Simulation summary

| Compound | Case | Theory | Remark | Energy difference ΔE with respect to the polar phase [meV per 5-atom cell] |
|---|---|---|---|---|
| α-In₂Se₃-type Ga₂Se₃ monolayer | in a form with both metals fourfold, on the polar form's lattice | DFT-PBEsol | not checked against measurements | 80.33 |
| AlInSeTe₂ monolayer of the α-In₂Se₃ structure type, stacked Te-Al-Se-In-Te upward from the bottom | the polar form is the one with its fourfold metal below, in a form with sixfold metals and the middle anion centred (AbCaB), on the polar form's lattice | HSE06 on r2SCAN+rVV10 geometries | not checked against measurements | 709.18 |
| α-In₂Se₃-type monolayer of GaInSe₃ (Se-Ga-Se-In-Se from the bottom) | the polar form is the one with its fourfold metal below, in a form with sixfold metals and the middle anion centred (AbCaB), on the polar form's lattice | DFT-PBEsol | not checked against measurements | 410.34 |